Computed values

| compound | symmetry | system | functional | remark | result |
|---|---|---|---|---|---|
| tetragonal Sc2CuGa2 | P4/mbm | (100) slab, 9.7 Å thick film | PBEsol | - | surface formation energy 1.66 J m⁻² |
| tetragonal Pt4CuAg | I-4m2 | - | r²SCAN | doubtful: it includes the strain energy of another functional's geometry | E_mix (ref. Pt2Ag and Pt2Cu, both Fd-3m) 5.547 meV per atom |